Computed values

Formula  Space group  Case  Functional  Remark  Result
OsRb2F2Cl4  C2/m  neutral F vacancy (V_F), simulation box of 36 atoms  PBEsol  -  net spin moment of the cell 7 μB; largest spin moment on one atom 1.022 μB
γ-tellurium(IV) oxide  -  vanadium incorporated on the Te sublattice, 1 of 8 replaced  PBEsol  doubtful: it relaxed to a cell whose proportions differ from the given one's by over 8%  net spin moment of the cell 1 μB; largest spin moment on one atom 0.668 μB
wolframite-type scandium orthoniobate  P2/c  Fe incorporated on the Nb sublattice (Fe_Nb), 1 of 4 replaced  PBEsol+U  -  net spin moment of the cell 3 μB; largest spin moment on one atom 2.699 μB
CuCs5Sb2  R-3m  neutral Sb vacancy (V_Sb), simulation box of 32 atoms  r²SCAN  -  net spin moment of the cell 1 μB; largest spin moment on one atom 0.064 μB
ReKBr6  R-3  Mn incorporated on the Re sublattice (Mn_Re), 1 of 4 replaced  r²SCAN  doubtful  net spin moment of the cell 8.002 μB; largest spin moment on one atom 3.281 μB
MnMg2Cl6  -  O incorporated on the Cl sublattice (O_Cl) (next to 1 Mg and 2 Mn) in a sheet, 1 of 18 replaced  r²SCAN+rVV10  -  net spin moment of the cell 14 μB; largest spin moment on one atom 4.551 μB
Mg5Ni3O8  R-3m  neutral Mg vacancy (site 3 of 3), 32-atom cell  DD-PBE0  -  net spin moment of the cell 10 μB; largest spin moment on one atom 1.679 μB
K2Ag2TiSe4  C222  neutral Ti-on-Ag antisite (site 2 of 2), 36-atom cell  r²SCAN+rVV10  -  net spin moment of the cell 1 μB; largest spin moment on one atom 0.431 μB
ordered In0.75Al0.25As  Pm  Cd incorporated on the Al sublattice (Cd_Al) (site 1 of 2), 1 of 4 replaced  PBEsol+U  doubtful  net spin moment of the cell 0.234 μB; largest spin moment on one atom 0.035 μB
Al4Ga4N7P  Cm  neutral N vacancy (V_N) (site 7 of 7), simulation box of 32 atoms  r²SCAN  -  net spin moment of the cell 1 μB; largest spin moment on one atom 0.068 μB
Mg2BeCdS4  R3m  Ag substituting for Cd (site 1 of 2), 1 in 6  r²SCAN  doubtful: the moment doesn't fit the electron count, so bands are partly filled on this k-mesh  net spin moment of the cell 0.535 μB; largest spin moment on one atom 0.102 μB
Al2Ga4P3Sb3  P3m1  neutral Ga vacancy (V_Ga) (site 2 of 4), simulation box of 36 atoms  r²SCAN+D3(BJ)  doubtful: the moment doesn't fit the electron count, so bands are partly filled on this k-mesh  net spin moment of the cell 0.640 μB; largest spin moment on one atom 0.062 μB
SnMnAg2S4  I-4  Ga incorporated on the Sn sublattice (Ga_Sn), 1 of 4 replaced  r²SCAN+rVV10  doubtful  net spin moment of the cell 0.000 μB; largest spin moment on one atom 4.191 μB
M-type gadolinium orthotantalate  C2/c  Zn incorporated on the Ta sublattice (Zn_Ta), 1 of 8 replaced  r²SCAN  -  net spin moment of the cell 59 μB; largest spin moment on one atom 6.933 μB
SrP  P-62m  Si incorporated on the P sublattice (Si_P) (site 1 of 2), 1 of 18 replaced  r²SCAN+D4  -  net spin moment of the cell 0.996 μB; largest spin moment on one atom 0.164 μB
scheelite-type yttrium vanadate  -  Sc incorporated on the vanadium sublattice (Sc_V), 1 of 4 replaced  PBEsol  -  net spin moment of the cell 2 μB; largest spin moment on one atom 0.327 μB
Mg2C  Fm-3m  Mn substituting for Mg, 1 in 32  PBEsol  -  net spin moment of the cell 5 μB; largest spin moment on one atom 3.696 μB
Ga5Al2As5Sb2  Cm  neutral Sb vacancy (next to 3 Al and 1 Ga), 42-atom cell  PBEsol+D3  doubtful: the moment doesn't fit the electron count, so bands are partly filled on this k-mesh  net spin moment of the cell 0.666 μB; largest spin moment on one atom 0.051 μB
MnAgNaTe2  P3m1  S incorporated on the Te sublattice (S_Te) (next to 1 Ag and 3 Mn), 1 of 12 replaced  TASK  not the ground state  net spin moment of the cell 30 μB; largest spin moment on one atom 4.547 μB
MnCoLaSr2O7  I4mm  N incorporated on the O sublattice (N_O) (next to 1 Co and 1 Mn), 1 of 28 replaced  r²SCAN  doubtful  net spin moment of the cell 21 μB
IrNaK2Cl6  I4/m  S incorporated on the Cl sublattice (S_Cl) (2-fold site), 1 of 18 replaced  PBEsol  -  net spin moment of the cell 1.001 μB; largest spin moment on one atom 0.321 μB
UAl3  Pm-3m  Si substituting for Al, 1 in 24  AM05+SOC  not the ground state; doubtful  net spin moment of the cell 13.2 μB
AuRbCsP  P21/m  neutral Rb vacancy (V_Rb), simulation box of 32 atoms  DD-r²SCANH  doubtful  net spin moment of the cell 1 μB
ordered FeGa0.5Al0.5  P4/mmm  neutral Al vacancy (V_Al), simulation box of 32 atoms  PBEsol  doubtful  net spin moment of the cell 12.66 μB